formula	symmetry	system	functional	remark	result
MnAl	Pm-3m	+2% biaxial strain in the (111) plane	DFT-PBEsol	-	magnetic moment 0.93 μ_B/atom
V$_{5}$Pd	Cmmm, #65	-	DFT-r2SCAN	without LO-TO splitting	maximum zone-center phonon frequency (no LO-TO splitting) 292 cm^-1
SnGe$_{2}$C$_{2}$	Imm2, #44	-	DFT-PBEsol	without LO-TO splitting	maximum zone-center phonon frequency (no LO-TO splitting) 746 cm^-1
BaTiP$_{2}$S$_{8}$	P$\bar{3}$, #147	-	DFT-r2SCAN	-	lowest zone-center optical phonon frequency (negative if imaginary) 51.15 cm^-1
NaTlSSe	I2$_{1}$2$_{1}$2$_{1}$, #24	-	DFT-HSE06	-	theoretical E$_{gap}$ 1.80 eV
AgCuAl$_{2}$Te$_{4}$	I$\bar{4}$2m, #121	-	r2SCAN+rVV10	-	m$_{e}$* 0.15 m₀
RbCsPtF$_{6}$	P312, #149	-	DFT-PBEsol	-	m$_{e}$* 3.34 m₀
Ga4Al2P3As3	P-4m2	+3% uniaxial strain along [100]	GFN1-xTB (tight binding)	-	volume 22.8 Å³ per atom